Simulation summary

| Compound | Space group | Case | Theory | Remark | Ionization potential [eV] |
|---|---|---|---|---|---|
| Ca1 Sn2 Te3 | - | thin (001)-oriented layer, ~13 Å thick ({110} of the parent cubic lattice), outermost Te replaced by S | r2SCAN | - | 5.14 |
| Sn2Ge2S3Se5 | Pm | sheet, 1 layer | MVS | doubtful | 6.78 |
| yttrium tantalate | I4$_1$md, #109 | (110) facet, 9.8 Å thin film | HSE06 | - | 8.17 |
| WMo2Se3Te3 | Cm | sheet, 1 layer | HSE06+D3 | doubtful | 5.17 |
| rubidium tin trichloride | Amm2, #38 | (010) facet, 11.4 Å thin film | rev-vdW-DF2 | doubtful: the cells may differ in a second way, such as a distortion that only some of them made, so their differences needn't come from the stated change | 5.64 |
| Al2 B2 Ga1 N5 | Imm2, #44 | (010) facet, 14.3 Å thin film | r2SCAN | - | 4.26 |
| Ac2 Br2 Si1 | P-3m1, #164 | 2D slab, N = 2 layers | rev-vdW-DF2 | - | 4.79 |
| germanium dioxide | Pnma, #62 | (100) facet, 9.7 Å thin film | optB86b-vdW | - | 7.09 |